DFT results

When orthorhombic Cu4ZnAl3 (#51) is calculated with DFT (r2SCAN), the Re εr at 633 nm wavelength is -8.2 and the imaginary part of the dielectric function at 633 nm is 40.
When tetragonal Sr2Cu4GeSi3 (#115) is calculated with DFT (r2SCAN), the Re εr at 633 nm wavelength is -8.5 and the imaginary part of the dielectric function at 633 nm is 8.8.
We ran DFT (r2SCAN) on tetragonal Mg2TiRh4Sn (#123) and found that its Re εr at 633 nm wavelength is 9.2 and its imaginary part of the dielectric function at 633 nm is 21.
We ran DFT (r2SCAN) on tetragonal CaNi2Al2 (#129) and found that its Re εr at 633 nm wavelength is -9.6 and its imaginary part of the dielectric function at 633 nm is 16.
When tetragonal Pd6SbTe2 (#107) is calculated with DFT (r2SCAN), the Re εr at 633 nm wavelength is -8.3 and the imaginary part of the dielectric function at 633 nm is 17.
When Lu6MoSb2 (P-62m) is calculated with r2SCAN+rVV10, the Re εr at 633 nm wavelength is 6.7 and the imaginary part of the dielectric function at 633 nm is 22.
We ran DFT (r2SCAN) on orthorhombic MgZrZn3 (#63) and found that its Re εr at 633 nm wavelength is -3.8 and its imaginary part of the dielectric function at 633 nm is 23.
When Ag5Au4Al2 (P2/m) is calculated with DFT (r2SCAN), the Re εr at 633 nm wavelength is -15 and the imaginary part of the dielectric function at 633 nm is 17.
We ran DFT (r2SCAN) on orthorhombic Ti2AuC (#63) and found that its Re εr at 633 nm wavelength is 1.6 and its imaginary part of the dielectric function at 633 nm is 21.
We ran DFT (r2SCAN) on tetragonal NbPd2Cu (#139) and found that its Re εr at 633 nm wavelength is 10 and its imaginary part of the dielectric function at 633 nm is 27.
We ran r2SCAN+rVV10 on tetragonal Sr4Ni3Bi8 (#115) and found that its Re εr at 633 nm wavelength is -5.8 and its imaginary part of the dielectric function at 633 nm is 6.6.
We ran r2SCAN+rVV10 on hexagonal VS2 (#186) and found that its Re εr at 633 nm wavelength is 6.3 and its imaginary part of the dielectric function at 633 nm is 16.
When trigonal AsTe (#164) is calculated with r2SCAN+rVV10, the Re εr at 633 nm wavelength is -22 and the imaginary part of the dielectric function at 633 nm is 60.
We ran DFT (r2SCAN) on ZrReSi (P-62m) and found that its Re εr at 633 nm wavelength is 25 and its imaginary part of the dielectric function at 633 nm is 21.
When rhombohedral TiSeS (#160) is calculated with r2SCAN+rVV10, the Re εr at 633 nm wavelength is -1.1 and the imaginary part of the dielectric function at 633 nm is 10.
When orthorhombic Mg7Pt2Au2 (#44) is calculated with DFT (r2SCAN), the Re εr at 633 nm wavelength is -14 and the imaginary part of the dielectric function at 633 nm is 12.
When hexagonal Mg2NiSi (#194) is calculated with DFT (r2SCAN), the Re εr at 633 nm wavelength is 7.3 and the imaginary part of the dielectric function at 633 nm is 17.
When tetragonal Mg4RhPt3 (#139) is calculated with DFT (r2SCAN), the Re εr at 633 nm wavelength is -12 and the imaginary part of the dielectric function at 633 nm is 19.
We ran DFT (r2SCAN) on tetragonal HfTi2AlN (#123) and found that its Re εr at 633 nm wavelength is 12 and its imaginary part of the dielectric function at 633 nm is 18.
We ran r2SCAN+rVV10 on monoclinic La4Sb2AsS (#10) and found that its Re εr at 633 nm wavelength is 7.9 and its imaginary part of the dielectric function at 633 nm is 7.9.
We ran DFT (r2SCAN) on Ba2RhIrGa6 (C2/m) and found that its Re εr at 633 nm wavelength is 9.7 and its imaginary part of the dielectric function at 633 nm is 25.
When rhombohedral AgAu2Cd4 (#166) is calculated with DFT (r2SCAN), the Re εr at 633 nm wavelength is -18 and the imaginary part of the dielectric function at 633 nm is 5.8.
When orthorhombic V6MoGe (#65) is calculated with DFT (r2SCAN), the Re εr at 633 nm wavelength is 3.6 and the imaginary part of the dielectric function at 633 nm is 26.
When trigonal CaCo2ZnGe2 (#164) is calculated with DFT (r2SCAN), the Re εr at 633 nm wavelength is -2.2 and the imaginary part of the dielectric function at 633 nm is 15.